Simulation summary

With r²SCAN, we obtain for Ru (Fm-3m) (in biaxial tension in (110), equal strains in the plane, free along its normal) (remark: past the first instability in r2SCAN) an in-plane Cauchy stress (σ1 + σ2)/2 under 4% biaxial strain of 23.5 GPa, an in-plane Cauchy stress (σ1 + σ2)/2 under 6% biaxial strain of 31.7 GPa, an in-plane Cauchy stress (σ1 + σ2)/2 under 8% biaxial strain of 37.7 GPa, an in-plane Cauchy stress (σ1 + σ2)/2 under 10% biaxial strain of 41.7 GPa, an in-plane Cauchy stress (σ1 + σ2)/2 under 12% biaxial strain of 44.2 GPa and an in-plane Cauchy stress (σ1 + σ2)/2 under 14% biaxial strain of 45.2 GPa.